First-principles data

When Fe<sub>3</sub>As in No. 194 is calculated with DFT (PBEsol), the magnetic moment per atom is 1.50 μB per atom.

When Bi<sub>2</sub>Si<sub>3</sub>O<sub>9</sub> in No. 176 is calculated with r2SCAN+D3(BJ), the m<sub>e</sub>* is 0.88 m_0.

When RbAmO<sub>2</sub>F<sub>2</sub> in No. 166 (biaxial ε<sub>∥</sub> = +2.25%, (11-20) plane) is calculated with r2SCAN meta-GGA (remark: doubtful: the cells may be in different spin or electronic states, so their differences needn't come from the stated change), the largest local spin magnetic moment μ<sub>spin</sub> is 3.487 Bohr magnetons, the E<sub>strain</sub> is -5.756 meV atom⁻¹ and the mean in-plane stress (negative in compression) is 0.732 GPa.

When TiNiPt2AlGa in Pmm2 (Pmm2 order with 0% unlike pairs) is calculated with DFT (PBEsol), the density of states within about 0.4 eV of the Fermi energy is 0.673 states/eV per atom.

We ran vdW-DF-cx on BaCoBi<sub>2</sub> in No. 63 (without spin polarization) (remark: doubtful: it includes the strain energy of another functional's geometry) and found that its total energy with respect to the ferromagnetically initialised solution is -33.15 meV per Co atom.

When HI<sub>3</sub> in No. 11 is calculated with DFT-LDA (remark: doubtful: the gap is so narrow that the bands may be crossed or inverted), the calculated energy gap is 0.04 eV.

When LiLu<sub>2</sub>RuO<sub>6</sub> in No. 12 (at the lattice parameters of LiLa<sub>2</sub>RuO<sub>6</sub>) is calculated with r2SCAN meta-GGA, the largest local spin magnetic moment μ<sub>spin</sub> is 2.075 Bohr magnetons.

We ran N12 on K<sub>4</sub>AuCuAsP in No. 8 (external pressure of 3 GPa) and found that its volume is 24.7 Å3/atom.

We ran EAM (force field) on TiW<sub>4</sub> in No. 87 and found that its compression modulus is 246 GPa.

We ran r2SCAN meta-GGA on Hf<sub>4</sub>CoCu<sub>3</sub> in No. 25 and found that its density of states within about 0.2 eV of the Fermi energy is 0.870 states/eV per atom.

We ran GLLB-SC on TlLi<sub>2</sub>BiCl<sub>6</sub> in No. 148 and found that its calculated minimum direct energy gap is 5.434 eV.

We ran HSE06 hybrid DFT on SrLaAgZn in No. 6 (Pm-ordered, unlike-pair fraction 50%) and found that its calculated energy gap is 0.00 eV.